DFT results

Hg4Te2SSe (Cm) by DFT-HSE06 -> calculated VBM–CBM gap 0.0 eV
Sr2TiSnO6 (Fm-3m) by HSEsol -> calculated VBM–CBM gap 4.8 eV
Cr8Ir (I4/mmm), under uniaxial strain of +3% in the [001] direction, other dimensions fixed by AM05 -> calculated VBM–CBM gap 0.0 eV
Nb3WSe6 (R3) by DFT-PBEsol (remark: doubtful: it relaxed to a cell whose proportions differ from the given one's by over 8%) -> calculated VBM–CBM gap 0.0 eV
SrIrNi (Imma), +0.8% [100] uniaxial strain by HSE12s+SOC -> calculated VBM–CBM gap 0.0 eV
SiGe7 (P-4m2), +3% [001] uniaxial strain by GFN1-xTB (tight binding) -> calculated VBM–CBM gap 0.0 eV
Ba2Cu2ZnO2S2 (I4/mmm), in the unit cell of Sr2Cu2ZnO2S2 by DFT-r2SCAN (remark: doubtful: two programs disagree under PBEsol) -> calculated VBM–CBM gap 1.6 eV
YScN2 (C2), under biaxial strain of +2% in the (010) plane, other dimensions fixed by DFT-PBEsol -> calculated VBM–CBM gap 0.0 eV
CsK2F3 (P-3m1) by DFT-r2SCAN -> calculated VBM–CBM gap 6.6 eV
LiAgWO4 (I-4) by DFT-PBEsol -> calculated VBM–CBM gap 2.5 eV
Se (selenium) (Pm-3m), external pressure of 1.5 GPa by WC -> calculated VBM–CBM gap 0.0 eV [experimental value: Se (grey selenium) at ambient pressure: band gap = 1.8 eV (300 K)]
CoCu5Ni2 (I4/mmm) by WC -> calculated VBM–CBM gap 0.0 eV
V6ON5 (I4/mmm) by DFT-PBEsol -> calculated VBM–CBM gap 0.0 eV
InBi3Se2Te4 (Imm2) by DFT (LDA) -> calculated VBM–CBM gap 0.0 eV
MoIrCu4 (F-43m) by DFT-PBEsol -> calculated VBM–CBM gap 0.0 eV
Li2BaCd2Ge2 (R-3m), +1% uniaxial strain along [1-100] by AM05 -> calculated VBM–CBM gap 0.0 eV
LaZr7Si8 (Cm) by TM -> calculated VBM–CBM gap 0.0 eV
Sr3Cd2O5 (Immm) by DFT-HSE06 -> calculated VBM–CBM gap 1.0 eV
UTcC2 (Pnma), shear strain of +4.5% between the [001] and [100] directions by DFT-HSE06 -> calculated VBM–CBM gap 0.0 eV
FeMnCo2Pt8 (P-31m), on the lattice of FeMnCo2Ni8 by HISS -> calculated VBM–CBM gap 0.0 eV
HgSnSeTe (Amm2) by DFT-HSE06 -> calculated VBM–CBM gap 0.0 eV
Li2HgSnS2Te2 (C2), shear strain of +5.4% between the [010] and [001] directions by DFT-HSE06 -> calculated VBM–CBM gap 1.9 eV
CsRbO2 (C2), C2 site ordering, fraction of unlike pairs = 62% by DFT (LDA) -> calculated VBM–CBM gap 2.1 eV
MgTaPtAu (P4/mmm) by DFT-PBEsol -> calculated VBM–CBM gap 0.0 eV
TaAu5 (P4/mmm), +0.75% [100] uniaxial strain by OFR2 -> calculated VBM–CBM gap 0.0 eV
BaGa2B2O7 (R32) by DFT-HSE06 -> calculated VBM–CBM gap 5.7 eV
CdAs2 (cadmium diarsenide) (I4122), biaxially strained by +2% in the (110) plane by DFT-PBEsol (remark: doubtful: the gap is so narrow that the bands may be crossed or inverted) -> calculated VBM–CBM gap 0.1 eV [experimental value: unstrained CdAs2 (tetragonal, I4122): band gap = 1.0 eV]
Al2GaP2As (I4mm) by DFT (LDA) -> calculated VBM–CBM gap 0.0 eV
K2Li2HfS4 (C2/m), +2.25% shear strain between [010] and [001] by DD-RSH-CAM -> calculated VBM–CBM gap 3.2 eV
SrMgCr2O8 (I-4m2) by DFT-HSE06 -> calculated VBM–CBM gap 3.9 eV
HfPd4In3 (R-3m) by PBEsol+SOC -> calculated VBM–CBM gap 0.0 eV
CBr4N2S3 (Pna21), external pressure of 2 GPa by HISS -> calculated VBM–CBM gap 2.5 eV